Simulation summary

## Al2La3O9Ti (P4/mmm, no. 123)
DFT-PBE results
remark: doubtful: it includes the strain energy of another functional's geometry
formation energy: -3.2 eV per atom

## Br4Ca4Ge (P-43m, no. 215)
DFT (LDA) results
volume: 33 Å³ per atom

## tetragonal perovskite O3PbTi, -2.25% uniaxial strain along [001]
DFT-PBEsol results
mean electronic relative permittivity: 6.334
long-wavelength refractive index (mean over directions): 2.517
birefringence (extraordinary less ordinary index): -0.074
measured: unstrained O3PbTi (P4mm): electronic permittivity 6.25; unstrained O3PbTi (tetragonal, P4mm): refractive index 2.75 (at 589 nm)

## Ga3InSe4 (P3m1, no. 156)
optB88-vdW results
remark: doubtful: it includes the strain energy of another functional's geometry
formation energy: -0.5 eV per atom

## MgO2Zn (Pmm2, no. 25)
DFT-PBEsol results
bulk modulus: 133 GPa

## K3LiO2 (Pn-3m, no. 224), at 16 GPa
WC results
calculated smallest direct gap: 2.261 eV

## RbCuVN2 (P-4m2), on the lattice of KCuVN2
DFT (LDA) results
density of states within about 0.2 eV of the Fermi level: 0.478 states/eV per atom
largest spin moment on one atom: 0.001 μB
spin polarisation near the Fermi level: -1.18 %

## CsBa2PCl2 (P-6m2)
DFT (LDA) results
lowest optical phonon at the zone centre (negative if imaginary): 37.52 cm⁻¹